Simulation summary

La,P-codoped polar orthorhombic Hf0.5Zr0.5O2 (Pca2₁) with 3.12% La and 3.12% P on the cation sites, zero stress, single Hf15Zr15LaPO64 SQS, lowest-energy unconstrained switching path found, 32 f.u. reversed by HSE06 on r2SCAN+rVV10 geometries (remark: not checked against measurements; its saddle is one of uniform reversal) => ΔE_sw (switching barrier) 31.9 meV per formula unit
Zn,Mo-codoped polar orthorhombic ZrO2 (Pca2₁) with 6.25% Zn and 6.25% Mo on the cation sites, stress-free, one Zr28Zn2Mo2O64 SQS, homogeneous ferroelectric reversal along the tetragonal-mediated path by DFT (LDA) (remark: not checked against measurements; probably an upper bound; the tetragonal structure is distorted) => ΔE_sw (switching barrier) 21.8 meV per formula unit
wurtzite AlN co-doped with B (12.5% of cation sites) and Gd (12.5% of cation sites), σ = 0, Al36B6Gd6N48 SQS (one configuration), homogeneous P reversal, wurtzite → h-BN-like → inverted wurtzite by HSE06 on r2SCAN+rVV10 geometries (remark: not checked against measurements) => ΔE_sw (switching barrier) 289.0 meV per formula unit
wurtzite AlN with Zn on 8.33% of the cation sites and Ti on 8.33% of the cation sites, (0001) film at -3% biaxial strain, one quasi-random Al40Zn4Ti4N48 cell, uniform polarization reversal through the layered hexagonal structure by DFT-PBEsol (remark: not checked against measurements) => ΔE_sw (switching barrier) 556.7 meV per formula unit, ΔE between final and initial polarization states, E_final − E_initial, with dopants kept on their original sites 4.0 meV per formula unit, P_s along c (ΔP/2) 145.4 μC cm⁻²
polar orthorhombic (Pca21) Hf0.5Zr0.5O2 with uncompensated vacancies on 1.56% of the O sites, (001) film at 0% biaxial strain, one quasi-random Hf16Zr16O63 cell, lowest unconstrained path found for polarization reversal in 32 formula units by r2SCAN+rVV10 (remark: not checked against measurements; a path that begins at a vacancy wasn't tried) => ΔE_sw (switching barrier) 35.8 meV per formula unit
wurtzite GaN co-doped with Ca (16.7% of cation sites) and Ti (16.7% of cation sites), (0001)-oriented film at +2% biaxial strain, single Ga32Ca8Ti8N48 special quasirandom structure, lowest unconstrained polarization-switching path found for 48 formula units by HSE06 on r2SCAN+rVV10 geometries (remark: not checked against measurements) => ΔE_sw (switching barrier) 70.7 meV per formula unit
cation-deficient wurtzite AlN with 2.08% of cation sites vacant to compensate Hf on 6.25% of cation sites, (0001)-oriented film at -3% biaxial strain, single Al44Hf3N48 special quasirandom structure, lowest unconstrained polarization-switching path found for 48 formula units by DFT (LDA) (remark: not checked against measurements) => ΔE_sw (switching barrier) 86.4 meV per formula unit
polar orthorhombic (Pca21) HfO2 with Al on 6.25% of the cation sites and Ta on 6.25% of the cation sites, (001) film at 0% biaxial strain, one quasi-random Hf28Al2Ta2O64 cell, uniform polarization reversal with oxygen crossing the cation planes, through Pbcm by HSE06 on r2SCAN+rVV10 geometries (remark: not checked against measurements) => ΔE_sw (switching barrier) 193.6 meV per formula unit
wurtzite AlN co-doped with Ga (8.33% of cation sites) and Gd (8.33% of cation sites), σ = 0, Al40Ga4Gd4N48 SQS (one configuration), homogeneous P reversal, wurtzite → h-BN-like → inverted wurtzite by DFT (LDA) (remark: not checked against measurements) => ΔE_sw (switching barrier) 225.2 meV per formula unit, ΔE between final and initial polarization states, E_final − E_initial, with dopants kept on their original sites 3.4 meV per formula unit
Zn-substituted polar orthorhombic ZrO2 with Zn on 3.12% of cation sites and 1.56% of the O sites vacant to compensate it, (001) epitaxial film, biaxial strain of 0%, alloy modelled by one Zr31ZnO63 SQS, spatially uniform switching by oxygen transit through the metal planes, via Pbcm by DFT (r2SCAN) (remark: not checked against measurements) => ΔE_sw (switching barrier) 137.0 meV per formula unit, ΔE between final and initial polarization states, E_final − E_initial, with dopants kept on their original sites 0.0 meV per formula unit, P_s along c (ΔP/2) 67.4 μC cm⁻²
Ti-substituted Pca2₁ ZrO2, 12.5% of cation sites, film orientation (111), biaxial strain -2%, one Zr28Ti4O64 SQS, switching path: uniform, via tetragonal by HSE06 on r2SCAN+rVV10 geometries (remark: not checked against measurements; the tetragonal structure is distorted) => ΔE_sw (switching barrier) 14.0 meV per formula unit
Pca2_1 HfO2:(Al,Gd) with 6.25% Al and 6.25% Gd on the cation sublattice and 3.12% charge-compensating V_O on the O sublattice, stress-free, single Hf28Al2Gd2O62 special quasirandom structure, collective polarization reversal through the Pbcm intermediate with oxygen crossing the cation planes by HSE06 on r2SCAN+rVV10 geometries (remark: not checked against measurements; the polar phase is strongly distorted) => ΔE_sw (switching barrier) 189.0 meV per formula unit
ferroelectric orthorhombic HfO2 (space group Pca21) with 1.56% of the anion sites occupied by N and 1.56% by F, Hf32O62NF cell at zero stress, coherent polarization reversal via the tetragonal structure by r2SCAN+rVV10 (remark: not checked against measurements) => ΔE_sw (switching barrier) 86.1 meV per formula unit, ΔE between final and initial polarization states, E_final − E_initial, with dopants kept on their original sites 2.3 meV per formula unit, P_s along c (ΔP/2) 52.2 μC cm⁻²
wurtzite GaN co-doped with Li (12.5% of cation sites) and Ta (12.5% of cation sites), zero stress, single Ga36Li6Ta6N48 SQS, lowest-energy unconstrained switching path found, 48 f.u. reversed by HSE06 on r2SCAN+rVV10 geometries (remark: not checked against measurements) => ΔE_sw (switching barrier) 57.5 meV per formula unit
polar Pca2₁ phase of HfO2 with 12.5 cat.% Gd and F on 6.25% of anion sites, stress-free, single Hf28Gd4O60F4 special quasirandom structure, collective polarization reversal through the Pbcm intermediate with oxygen crossing the cation planes by r2SCAN+rVV10 (remark: not checked against measurements) => ΔE_sw (switching barrier) 150.3 meV per formula unit, ΔE between final and initial polarization states, E_final − E_initial, with dopants kept on their original sites 12.7 meV per formula unit, P_s along c (ΔP/2) 63.3 μC cm⁻²
wurtzite AlN co-doped with Ca (8.33% of cation sites) and Zr (8.33% of cation sites), (0001)-oriented film at +1% biaxial strain, single Al40Ca4Zr4N48 special quasirandom structure, lowest unconstrained polarization-switching path found for 48 formula units by DFT-PBEsol (remark: not checked against measurements) => ΔE_sw (switching barrier) 64.6 meV per formula unit